Computed values

| compound | symmetry | functional | remark | result |
|---|---|---|---|---|
| Zr2Ag | P4/nmm | r2SCAN | - | heat of formation -0.03 eV atom⁻¹ |
| K3MnCl7 | P4/mbm | HSE06 | - | calculated smallest direct gap 2.11 eV |
| Sr2Mg3ZnGe4 | P-4m2 | r2SCAN | - | principal EFG component V_zz at the Sr site 2.09 ×10²¹ V/m²; η of the EFG at Sr 0.39; size of the Sr NMR quadrupolar coupling C_Q 15.4 MHz; highest ν_NQR(Sr) 2.54 MHz; principal EFG component V_zz at the Zn site -0.14 ×10²¹ V/m²; η of the EFG at Zn 0.00 |
| potassium octafluororhenate(VI) | Pnma | r2SCAN | - | effective mass of holes in the b direction 9.6 mₑ |
| Ca2Rh4InSb3 | P-4m2 | r2SCAN | - | interband part of Im ε(ω) at a photon energy of 0.5 eV 76; interband part of Im ε(ω) at a photon energy of 0.75 eV 44; interband part of Im ε(ω) at a photon energy of 1 eV 33; interband part of Im ε(ω) at a photon energy of 1.25 eV 24; interband part of Im ε(ω) at a photon energy of 1.5 eV 19; interband part of Im ε(ω) at a photon energy of 2 eV 12 |
| Ca2ScZrO6 | P21/c | HSE06 | - | calculated energy gap for one spin direction 6.41 eV |
| CsAgYCl6 | C2 | r2SCAN+rVV10 | - | volume 33.8 Å³/atom |
| LiBa3IrO6 | C2/c | r2SCAN | - | average partial charge on lithium by Bader partitioning 0.91 e; average partial charge on barium by Bader partitioning 1.55 e; average partial charge on iridium by Bader partitioning 1.93 e; average partial charge on oxygen by Bader partitioning -1.24 e |
| Y3As2 | P-3m1 | r2SCAN+rVV10 | - | D(E_F) 0.44 per eV per atom |
| TaZn2Ga | P4/mmm | r2SCAN | - | principal EFG component V_zz at the Ta site -3.58 ×10²¹ V/m²; η of the EFG at Ta 0.00; size of the Ta NMR quadrupolar coupling C_Q 275 MHz; highest ν_NQR(Ta) 58.8 MHz; principal EFG component V_zz at the Zn site 6.40 ×10²¹ V/m²; η of the EFG at Zn 0.40 |
| LaPt2GaSi | P4/nmm | r2SCAN | - | interband part of Im ε(ω) at a photon energy of 3 eV 9.6; interband part of Im ε(ω) at a photon energy of 5 eV 8.7 |
| HgNiPuO6 | C2/c | r2SCAN+U | - | plutonium 5f occupation number per atom 4.8; occupied Pu 5f band center relative to the valence band maximum -2.06 eV; oxygen 2p occupation number per atom 4.6; occupied O 2p band center relative to the valence band maximum -2.71 eV |
| Tl2BiAsTe4 | P2/m | r2SCAN+rVV10 | - | heat of formation -0.22 eV atom⁻¹ |
| Ba2Au2HgH6 | C2/m | r2SCAN shifted to the HSE06 gap | - | calculated absorption threshold measured from the band-gap energy 0.36 eV; direct absorption onset at α = 10 μm⁻¹ 1.96 eV; absorption coefficient at 589 nm from direct transitions 14 per μm; ideal solar cell efficiency for a 0.5 μm thick absorber with direct absorption only 22.5 % |
| TiMnRhGe | F-43m | r2SCAN | - | volume 13.1 Å³/atom |
| Ca2Ni3IrSi4 | P-4m2 | r2SCAN | - | interband part of Im ε(ω) at a photon energy of 3 eV 10; interband part of Im ε(ω) at a photon energy of 5 eV 6.5 |
| NaCeTe2 | R-3m | r2SCAN+rVV10 | - | volume 33.5 Å³/atom |
| Rb2Pa2O5F2 | I4/mmm | HSE06 | - | calculated E_g 4.72 eV |
| Cs4Pu3Si4O17 | P1 | r2SCAN+U | - | J_s 0.24 T |
| Zr3In | I4/mmm | r2SCAN | - | average partial charge on zirconium by Bader partitioning 0.47 e; average partial charge on indium by Bader partitioning -1.41 e |
| Sr3Pt3Ga | C2/m | r2SCAN | - | average partial charge on strontium by Bader partitioning 1.35 e; average partial charge on platinum by Bader partitioning -1.46 e; average partial charge on gallium by Bader partitioning 0.35 e |
| FeInGaF6 | C2 | r2SCAN+U shifted to the HSE06 gap | - | direct absorption onset at α = 1 μm⁻¹ 4.68 eV; calculated absorption threshold measured from the band-gap energy 1.04 eV; direct absorption onset at α = 10 μm⁻¹ 4.88 eV; absorption coefficient at 589 nm from direct transitions 0.00 per μm; ideal solar cell efficiency for a 0.5 μm thick absorber with direct absorption only 0.0 % |
| AcFeO3 | Imma | r2SCAN+U | - | oxygen 2p occupation number per atom 4.9; occupied O 2p band center relative to the valence band maximum -2.44 eV |
| HfZr5N4 | C2/m | r2SCAN | metallic, and in good metals electrons carry most of the heat | κ_el at 300 K from the Wiedemann–Franz relation 14 W/mK; bulk/shear modulus ratio 2.01; longitudinal sound velocity 6.35 km/s; shear-wave speed c_s 3.47 km/s; mean sound velocity v_m 3.87 km/s; Debye temp. 473 K; minimum lattice thermal conductivity κ_min 1.2 W/mK |
| CaBiIrO6 | P-31c | r2SCAN | - | oxygen 2p occupation number per atom 4.9; DOS-weighted average of E − E_F over occupied O 2p states -3.05 eV |
| ScV2O6 | Cm | r2SCAN+U | - | conduction-band effective mass 4.60 mₑ |
| Y8CoAu2 | C2/m | r2SCAN | - | volume 26.7 Å³/atom |
| 2H-cuprous chromite | - | r2SCAN+U | - | net magnetization 0.00 μB/atom |
| RbLiSnSe3 | P21/m | r2SCAN+rVV10 | - | electron effective mass along b 0.22 mₑ; m_e* (3° from [101]) 0.30 mₑ; effective mass of electrons in the [10−1] direction 0.38 mₑ |
| Zr4AuZn3 | Pmm2 | r2SCAN | - | D(E_F) 0.83 per eV per atom |
| Ta2PtSe4S2 | C2/m | r2SCAN+rVV10 | - | real part of the relative permittivity at 633 nm 12; dielectric loss factor ε″ at 633 nm wavelength 4.5 |
| Zr10Ir3Pt3 | P-62m | r2SCAN | - | σ_abs/V for a small spherical nanoparticle in water at λ = 400–700 nm 13 μm²/μm³; σ_abs/V for a small spherical nanoparticle in water at λ = 700–1350 nm 4.4 μm²/μm³ |